First-principles data

HSE06 + SOC run on rhombohedral Ge2TeSe in R-3m, No. 166, valence-band holes finished: thermoelectric power (TEP) at 900 K with doping of 1e+18 per cubic centimetre = 155 μV/K, thermoelectric power (TEP) at 900 K with doping of 1e+19 per cubic centimetre = 293 μV/K, thermoelectric power (TEP) at 900 K with doping of 1e+20 per cubic centimetre = 205 μV/K, thermoelectric power (TEP) at 900 K with doping of 1e+21 per cubic centimetre = 105 μV/K